Relaxed structures from a DFT study of Ti on Hf's site next to interstitial H in HfO2 (Pca21)

They can include metastable forms, forms that only their symmetry keeps from distorting, and reference structures, such as a clean host or a free molecule. Many lattices were held, and may come from another functional. Learned potentials proposed many of the starting structures, and made any amorphous part.

A supercell with the defect (1 H, 47 Hf, 96 O and 1 Ti atoms, charge -2, net moment 1 μB), relaxed in HSE06:
145
Lattice="-5.2461 -10.0602 5.0588 -5.2461 5.0301 -10.1176 5.2461 -5.0301 -10.1176" pbc="T T T"
Hf -0.185 -1.155 -17.794
O -1.412 -4.855 -16.442
O -1.406 0.191 -16.432
O -3.319 -2.875 -15.862
O -0.693 -2.171 -15.891
Hf -2.443 -6.221 -15.171
Hf 0.174 -3.844 -15.184
Hf -2.427 -1.175 -15.181
O -3.829 -5.223 -13.908
O -1.207 -4.839 -13.918
O -3.818 -0.194 -13.917
O -1.205 0.18 -13.907
O -4.537 -7.875 -13.354
O -1.907 -7.196 -13.368
O 0.718 -2.863 -13.362
O -1.908 -2.175 -13.363
O -4.538 -2.869 -13.349
Hf -2.782 -8.87 -12.624
Hf -5.424 -6.208 -12.638
Hf -0.155 -6.191 -12.645
Hf -2.797 -3.857 -12.648
Hf 2.453 -3.882 -12.639
Hf -0.174 -1.181 -12.636
Hf -2.826 1.176 -12.624
O -4.029 -10.255 -11.401
O -1.417 -9.868 -11.369
O -4.026 -5.224 -11.376
O 1.214 -5.193 -11.421
O 3.876 -4.902 -11.376
O -1.41 -4.841 -11.386
O -4.039 -0.161 -11.382
O -1.409 0.194 -11.388
O -3.368 2.208 -10.857
O -3.331 -7.893 -10.821
O -5.94 -7.202 -10.82
O -0.721 -7.196 -10.84
O -3.325 -2.859 -10.841
O 1.93 -2.861 -10.838
O -5.953 -2.217 -10.811
O -0.702 -2.171 -10.837
Hf -2.455 -11.242 -10.117
Hf -5.081 -8.912 -10.124
Hf 0.152 -8.878 -10.09
Hf -2.451 -6.2 -10.114
Hf -5.071 -3.868 -10.104
Hf 0.186 -3.879 -10.131
Hf -2.476 -1.154 -10.126
Ti -5.045 1.197 -10.057
Hf 2.971 -6.259 -10.033
H -5.6 3.715 -9.613
O -3.838 -10.252 -8.857
O 1.393 -5.249 -8.878
O -1.219 -4.838 -8.859
O -3.845 -0.212 -8.852
O -6.493 0.215 -8.857
O -1.221 0.197 -8.873
O -1.232 -9.883 -8.839
O -3.833 -5.229 -8.837
O -6.453 -4.847 -8.844
O 3.929 -4.623 -8.784
O -1.918 -12.239 -8.298
O -4.54 -7.897 -8.296
O 0.677 -7.926 -8.252
O -7.154 -7.199 -8.296
O -1.915 -7.206 -8.317
O -4.544 -2.863 -8.309
O 0.702 -2.854 -8.337
O -7.163 -2.177 -8.282
O -1.927 -2.161 -8.317
O -4.544 2.119 -8.265
O 3.27 -7.163 -8.196
Hf -0.182 -11.247 -7.572
Hf -2.8 -8.886 -7.581
Hf 2.439 -8.917 -7.574
Hf -5.418 -6.206 -7.571
Hf -0.169 -6.204 -7.594
Hf -8.045 -3.871 -7.574
Hf -2.801 -3.846 -7.584
Hf 2.422 -3.845 -7.59
Hf -0.177 -1.169 -7.608
Hf -5.423 -1.146 -7.619
Hf -2.814 1.182 -7.61
O 1.212 -10.257 -6.313
O -4.03 -10.243 -6.326
O -1.411 -9.882 -6.315
O -9.289 -5.25 -6.342
O -4.037 -5.211 -6.3
O 1.214 -5.218 -6.335
O -6.661 -4.847 -6.313
O -1.415 -4.844 -6.325
O -4.04 -0.179 -6.342
O -1.395 0.205 -6.349
O -0.708 -12.258 -5.761
O -3.324 -7.874 -5.779
O -5.958 -7.203 -5.772
O -0.699 -7.196 -5.777
O -8.585 -2.876 -5.774
O 1.922 -2.856 -5.783
O -3.334 -2.842 -5.81
O -5.941 -2.172 -5.763
O -0.702 -2.176 -5.837
O -3.308 2.154 -5.766
Hf -5.066 -8.879 -5.059
Hf -7.702 -6.215 -5.056
Hf 0.175 -3.859 -5.069
Hf -2.453 -1.153 -5.113
Hf 0.169 -13.97 -5.044
Hf -2.442 -11.242 -5.041
Hf 0.177 -8.871 -5.045
Hf -2.443 -6.182 -5.018
Hf -5.038 -3.838 -5.011
O -3.842 -10.229 -3.809
O -1.204 -9.866 -3.794
O -9.032 -5.16 -3.789
O -3.779 -5.178 -3.75
O -6.423 -4.835 -3.778
O -1.159 -4.842 -3.785
O -3.827 -0.183 -3.821
O -1.212 0.192 -3.804
O -1.919 -2.169 -3.411
O -4.535 -7.871 -3.257
O -1.9 -7.226 -3.266
O 0.752 -2.832 -3.341
O -1.959 -12.154 -3.195
O -7.163 -7.186 -3.244
O -4.508 -2.839 -3.208
Hf -0.194 -1.227 -2.562
Hf -2.789 -8.889 -2.528
Hf -5.387 -6.173 -2.514
Hf -0.17 -6.197 -2.487
Hf -2.681 -3.748 -2.388
O -4.035 -10.25 -1.28
O -1.413 -9.878 -1.256
O -1.491 -5.021 -1.299
O -4.065 -5.18 -1.23
O -0.935 -2.537 -1.132
O -3.339 -7.889 -0.737
O -5.943 -7.19 -0.71
O -3.37 -2.833 -0.621
Hf -2.449 -11.247 0.01
Hf -5.071 -8.888 -0.004
Hf -2.465 -6.215 0.024
O -3.823 -10.233 1.243
O -3.863 -5.24 1.284
O -4.538 -7.892 1.809
